DFT results

* tellurantimony (antimony tritelluride), interstitial silicon atom (Siᵢ): HSE06 distance from the Si atom to its nearest neighbour, Te (charge +2) 2.53 Å
* trigonal Te in P3121, interstitial Si: r²SCAN+rVV10 (remark: this charge state isn't settled) distance from the Si atom to its nearest neighbour, Te (charge +4) 2.51 Å